DFT results

slab model of the tetragonal Hf0.5Zr0.5O2 (100) surface (P42/nmc, free-standing, 8 cation layers), orientation referred to a 3.6 Å × 3.6 Å × 5.2 Å cell, cation planes alternately Hf and Zr, 1 surface O replaced 1:1 with NH per 37 Å² on each face by r2SCAN+rVV10 (remark: not checked against measurements; it may have no barrier to the lower form; sensitive to the arrangement of H; only metastable; the k-mesh can miss a band edge) => mean IE of the two faces 5.93 eV, electron affinity averaged over both surfaces 1.89 eV, calculated bandgap (counting any surface states) 4.04 eV